## beta-lead monoxide
rev-vdW-DF2 results
total magnetic moment per atom: 0.0 Bohr magnetons per atom

## divanadium carbide [P-3m1]
r2SCAN+rVV10 results
total magnetic moment per atom: 0.0 Bohr magnetons per atom

## Er4HgRu [F-43m]
r2SCAN+rVV10 results
remark: 4f moments left out
total magnetic moment per atom: 0.0 Bohr magnetons per atom

## OsTeY4 [Pnma]
r2SCAN+rVV10 results
remark: the magnetic order is undecided
total magnetic moment per atom: 0.1 Bohr magnetons per atom